compound	symmetry	system	observed	method	remark	result
orthorhombic MgScInS4	Imma, #74	Cr atom occupying a Sc lattice site (CrSc), 1-in-4 replacement	-	r2SCAN+rVV10	-	net spin magnetic moment per cell 3 Bohr magnetons; maximum local spin moment 3.009 Bohr magnetons
(1 1 0) cubic Y2IrNi surface	Fm-3m, #225	7.1 Å thick film	-	HSE06 hybrid DFT	-	near-Fermi-level density of states (DOS, window half-width ≈ 0.2 eV) 0.561 states/eV per atom
LiNbO3-type ZnTiO3	R3c	Rh substituting for Zn, 1 in 8	undoped ZnTiO3 (R-3): band gap = 3.1 eV	r2SCAN+D3(BJ)-ATM	-	calculated maximum gap around the Fermi energy 1.721 eV; calculated occupied-unoccupied gap 0.000 eV
Co4NiIn5	P4/mmm	(110) surface, 8.7 Å film	-	HSE12	doubtful: it includes the strain energy of another functional's geometry	surface energy γ 0.30 J/m^2
(1 0 0) orthorhombic SrMgSi surface	Pnma, #62	15.5 Å thick film	-	r2SCAN+rVV10	doubtful: the gap is so narrow that the bands may be crossed or inverted	calculated bandgap 0.13 eV
trigonal CaNb2O6	P-31m, #162	-	CaNb2O6 (Pbcn): density = 4.72 g/cm³	r2SCAN meta-GGA	-	cell parameter a 5.280 angstrom; c 4.959 angstrom; mass density 4.465 g/cc; mean nearest-neighbour (NN) spacing 2.034 angstrom; Ca–neighbour distance averaged over the 6 closest atoms 2.405 angstrom
tetragonal FeZn3	I4/mmm, #139	-	-	HSE06 hybrid DFT	-	calculated bandgap 0.00 eV
SrNi2Ga2	-	(101) thin film, thickness ≈ 12 Å, indices referred to the ordered cell	-	HISS+SOC	-	near-Fermi-level density of states (DOS, window half-width ≈ 0.2 eV) 0.398 states/eV per atom